Computed values

Q: What does optB88-vdW on rev-vdW-DF2 geometries give for an ordered monolayer of C6H6O (R-OH → RO* + ½ H2, R = phenyl) on bare (111)-oriented aluminum surface (packing density 4.15 molecules/nm², 2 per supercell) (remark: not checked against measurements; noisy by about 0.05 eV)?
A: The surface work function prior to functionalisation is 4.21 eV.

Task: estimate the r²SCAN+rVV10 on rev-vdW-DF2 geometries result for an ordered monolayer of the phosphonic acid C12H27O3P (R-PO(OH)2 → RPO3H* + ½ H2, R = dodecyl) on bare (0001)-oriented titanium surface (packing density 3.85 molecules/nm², 2 per supercell) (remark: not checked against measurements; r2SCAN+rVV10's magnetism here may be an artefact).
Answer: surface work function prior to functionalisation 4.62 eV

Q: What does optB88-vdW on rev-vdW-DF2 geometries give for an ordered monolayer of the thiol C6H6S (R-SH → RS* + ½ H2, R = phenyl) on bare (111)-oriented rhodium surface (packing density 4.6 molecules/nm², 2 per supercell) (remark: not checked against measurements; noisy by about 0.05 eV)?
A: The surface work function prior to functionalisation is 5.47 eV.

Q: What does optB88-vdW on rev-vdW-DF2 geometries give for an ordered monolayer of the amine C10H6F17N (R-NH2 → RNH2*, R = 1H,1H,2H,2H-perfluorodecyl) on bare Re(0001) (2.54 molecules per nm², 1 per cell) (remark: not checked against measurements; noisy by about 0.05 eV)?
A: The surface work function prior to functionalisation is 5.25 eV.

Q: What does optB88-vdW on rev-vdW-DF2 geometries give for an ordered monolayer of the amine C18H39N (R-NH2 → RNH2*, R = octadecyl) on bare WC(0001), ending in W (packing density 4.55 molecules/nm², 1 per supercell) (remark: not checked against measurements; noisy by about 0.05 eV)?
A: The surface work function prior to functionalisation is 5.07 eV.

Task: estimate the BEEF-vdW on rev-vdW-DF2 geometries result for an ordered monolayer of the alcohol C12H26O (R-OH → RO* + ½ H2, R = dodecyl) on bare (111)-oriented iridium surface (packing density 3.93 molecules/nm², 1 per supercell) (remark: not checked against measurements).
Answer: surface work function prior to functionalisation 5.72 eV

Q: What does optB88-vdW on rev-vdW-DF2 geometries give for an ordered monolayer of the amine C6H7N (R-NH2 → RNH2*, R = phenyl) on bare (110)-oriented tantalum surface (packing density 4.35 molecules/nm², 2 per supercell) (remark: not checked against measurements; noisy by about 0.05 eV)?
A: The surface work function prior to functionalisation is 5.00 eV.

Q: What does rev-vdW-DF2 give for an ordered monolayer of the phosphonic acid C18H39O3P (R-PO(OH)2 → RPO3H* + ½ H2, R = octadecyl) on bare Pt(111) (5 molecules per nm², 1 per cell) (remark: not checked against measurements)?
A: The surface work function prior to functionalisation is 5.99 eV.

Task: estimate the optB88-vdW on rev-vdW-DF2 geometries result for an ordered monolayer of the alcohol C4H10O (R-OH → RO* + ½ H2, R = butyl) on bare (111)-oriented silver surface (packing density 4.63 molecules/nm², 1 per supercell) (remark: not checked against measurements; noisy by about 0.05 eV).
Answer: surface work function prior to functionalisation 4.77 eV